DFT results

Within PBEsol on HSE06 geometries, a pair made of a Ti substitutional on Hf and an Al substitutional on Zr in ordered Hf0.5Zr0.5O2 in Pc (polar orthorhombic phase, Hf and Zr in alternate (001) planes, charge 0, spin 1/2, about C1 symmetry, nucleus: O with 1 Al at 1.97 Å, 1 Hf at 2.31 Å and 1 Zr at 2.46 Å, with the most spin) (remark: a lower, rearranged state exists) is found to have a ¹⁷O Fermi contact term of -27.4 MHz, an electron–nuclear dipolar coupling constant T for ¹⁷O (A∥ = A_iso + 2T) of -93.8 MHz, a ¹⁷O quadrupole coupling constant of -9.16 MHz and a Voronoi spin population of the atom of 0.632 electrons.
A pair made of a Mg substitutional on Zr and a C substitutional on O in monoclinic ZrO2 in P21/c (charge 0, spin 1, on the O site with 3 Zr at a mean 2.09 Å, about C1 symmetry, nucleus: O with 3 Zr at 2.03 to 2.13 Å, 2.76 Å from the atom with the most spin) was studied in DD-PBE0 on HSE06 geometries, where its ¹⁷O Fermi contact term equals -7.08 MHz, its electron–nuclear dipolar coupling constant T for ¹⁷O (A∥ = A_iso + 2T) equals -2.71 MHz and its Voronoi spin population of the atom equals 0.038 electrons.
A pair made of a Ga substitutional on Si and an As substitutional on Si in alpha-quartz SiO2 (charge +1, spin 1/2, about C1 symmetry, nucleus: O with 2 Si at 1.59 to 1.64 Å, 2.54 Å from the atom with the most spin) was studied in PBEsol on HSE06 geometries (remark: HSE06, which gave the structure, may spread the hole too far), where its ¹⁷O Fermi contact term equals -1.12 MHz, its electron–nuclear dipolar coupling constant T for ¹⁷O (A∥ = A_iso + 2T) equals -12.4 MHz, its ¹⁷O quadrupole coupling constant equals -4.73 MHz and its Voronoi spin population of the atom equals 0.075 electrons.
Within DD-PBE0 on HSE06 geometries, W on Hf's site next to interstitial H in monoclinic HfO2 in P21/c (charge 0, spin 1/2, about C1 symmetry, nucleus: O with 1 W at 2.01 Å, 2 Hf at 2.05 to 2.14 Å and 1 H at 2.18 Å, 2.01 Å from the atom with the most spin) is found to have a ¹⁷O Fermi contact term of 2.55 MHz, an electron–nuclear dipolar coupling constant T for ¹⁷O (A∥ = A_iso + 2T) of -7.29 MHz, a ¹⁷O quadrupole coupling constant of -2.93 MHz and a Voronoi spin population of the atom of 0.052 electrons.
C on Al's site next to Mg on Al's site in α-Al2O3 in R-3c (charge +1, spin 1/2, about C1 symmetry, nucleus: O with 2 Al at 1.82 to 1.91 Å and 1 Mg at 1.96 Å, with the most spin) was studied in r2SCAN on HSE06 geometries (remark: in a test radical the isotropic part was over 25% off the all-electron value), where its ¹⁷O Fermi contact term equals -91.2 MHz and its electron–nuclear dipolar coupling constant T for ¹⁷O (A∥ = A_iso + 2T) equals -115 MHz.
Within PBEsol on HSE06 geometries, a pair made of an Al substitutional on Y and an Al substitutional on Y in cubic Y2O3 in Ia-3 (charge -1, spin 1/2, on the Y site with 6 O at a mean 2.28 Å and the Y site with 6 O at a mean 2.28 Å, about C1 symmetry, nucleus: O with 1 Al at 1.86 Å and 3 Y at 2.37 to 2.40 Å, 2.4 Å from the atom with the most spin) is found to have a ¹⁷O Fermi contact term of -19.7 MHz, an electron–nuclear dipolar coupling constant T for ¹⁷O (A∥ = A_iso + 2T) of -1.63 MHz, a ¹⁷O quadrupole coupling constant of -1.95 MHz and a Voronoi spin population of the atom of 0.043 electrons.
An As substitutional on Ge in rutile GeO2 (charge 0, spin 1/2, about D2h symmetry, nucleus: O with 3 Ge at 1.87 to 1.91 Å, 4.42 Å from the atom with the most spin, mean of 8 alike) was studied in DFT-HSE06 (remark: this charge is never the stable one), where its ¹⁷O Fermi contact term equals -7.57 MHz, its electron–nuclear dipolar coupling constant T for ¹⁷O (A∥ = A_iso + 2T) equals -0.84 MHz, its ¹⁷O quadrupole coupling constant equals 8.03 MHz, its η equals 0.09, its Voronoi spin population of the atom equals 0.005 electrons and its atomic s spin population ρ_s (PAW sphere) equals 0.001 electrons.
B on Mg's site next to a vacancy of O in MgO in Fm-3m (charge +2, spin 1/2, about Cs symmetry, nucleus: O with 6 Mg at 2.06 to 2.17 Å, 3.67 Å from the atom with the most spin, mean of 2 alike) was studied in DFT-HSE06, where its ¹⁷O Fermi contact term equals -16.7 MHz, its electron–nuclear dipolar coupling constant T for ¹⁷O (A∥ = A_iso + 2T) equals -2.82 MHz, its ¹⁷O quadrupole coupling constant equals -0.64 MHz, its η equals 0.34, its Voronoi spin population of the atom equals 0.019 electrons and its atomic s spin population ρ_s (PAW sphere) equals 0.002 electrons.
Within PBEsol on HSE06 geometries, a pair made of a Li substitutional on Ga and a C substitutional on O in β-Ga2O3 in C2/m (charge +1, spin 1/2, on the Ga site with 6 O at a mean 2.00 Å and the O site with 4 Ga at a mean 2.01 Å, about Cs symmetry, nucleus: O with 1 C at 1.39 Å and 1 Ga at 1.90 Å, 1.39 Å from the atom with the most spin, mean of 2 alike) (remark: this charge is never the stable one) is found to have a ¹⁷O Fermi contact term of -16.9 MHz, an electron–nuclear dipolar coupling constant T for ¹⁷O (A∥ = A_iso + 2T) of -15.6 MHz, a ¹⁷O quadrupole coupling constant of -8.13 MHz and a Voronoi spin population of the atom of 0.097 electrons.
A C substitutional on O in bixbyite In2O3 (charge +3, spin 1/2, about C1 symmetry, nucleus: O with 4 In at 2.16 to 2.24 Å, 3.35 Å from the atom with the most spin) was studied in DFT-HSE06 (remark: this charge is never the stable one), where its ¹⁷O Fermi contact term equals -52.8 MHz, its electron–nuclear dipolar coupling constant T for ¹⁷O (A∥ = A_iso + 2T) equals -8.09 MHz, its ¹⁷O quadrupole coupling constant equals 1.58 MHz, its η equals 0.32, its Voronoi spin population of the atom equals 0.061 electrons and its atomic s spin population ρ_s (PAW sphere) equals 0.006 electrons.
Within PBEsol on HSE06 geometries, Co on Hf's site in HfSiO4 in I41/amd (charge -2, spin 3/2, about Cs symmetry, nucleus: O with 1 Si at 1.60 Å and 1 Hf at 2.03 Å, 2.33 Å from the atom with the most spin, mean of 2 alike) is found to have a ¹⁷O Fermi contact term of -7.20 MHz, an electron–nuclear dipolar coupling constant T for ¹⁷O (A∥ = A_iso + 2T) of -2.62 MHz, a ¹⁷O quadrupole coupling constant of -2.90 MHz and a Voronoi spin population of the atom of 0.040 electrons.